Simulation summary

We ran r2SCAN+D3(BJ)-ATM on magnesium-site tin in AlAu₄MgSc₂ (space group R-3m, rhombohedral) (substitution level 1/4) and found that its near-Fermi-level density of states (DOS, window half-width ≈ 0.4 eV) is 0.414 states/eV per atom.
When neutral antisite nickel on the iridium sublattice in HfIrNiRh (space group Pmmm, orthorhombic) (32 atoms per supercell) is calculated with r2SCAN meta-GGA, the near-Fermi-level density of states (DOS, window half-width ≈ 0.4 eV) is 0.810 states/eV per atom.
We ran HISS on a neutral iridium monovacancy (site 1 of 3) in In₃Ir₅ (space group Cmmm, orthorhombic) (32 atoms per supercell) and found that its near-Fermi-level density of states (DOS, window half-width ≈ 0.4 eV) is 0.418 states/eV per atom.
We ran r2SCAN+SOC on indium-site lead (site 1 of 2) in In₃Pd₁₂Sn (space group P4/mmm, tetragonal) (substitution level 1/6) and found that its near-Fermi-level density of states (DOS, window half-width ≈ 0.4 eV) is 0.646 states/eV per atom.
When bismuth-site phosphorus in BaBi₂Zn₂ (space group I4/mmm, tetragonal) (25% P doping) is calculated with DFT (PBEsol) (remark: doubtful), the near-Fermi-level density of states (DOS, window half-width ≈ 0.4 eV) is 0.285 states/eV per atom.
When germanium-site tin in FeGaGe (space group Fddd, orthorhombic) (substitution level 1/12) is calculated with HSE06 hybrid DFT, the near-Fermi-level density of states (DOS, window half-width ≈ 0.4 eV) is 0.303 states/eV per atom, the spin polarization around the Fermi energy is -4.74 %, the total magnetization of the cell is 21.26 Bohr magnetons and the max. atomic spin moment m_s is 2.283 Bohr magnetons.
When IrSb₂Sc₆ (space group P31m, trigonal) is calculated with DFT (PBEsol), the near-Fermi-level density of states (DOS, window half-width ≈ 0.4 eV) is 1.096 states/eV per atom.
We ran MS-B86bl on a neutral hafnium monovacancy (next to 8 Zn) in Hf₄IrZn₃ (space group Pmmm, orthorhombic) (32 atoms per supercell) and found that its near-Fermi-level density of states (DOS, window half-width ≈ 0.4 eV) is 0.546 states/eV per atom.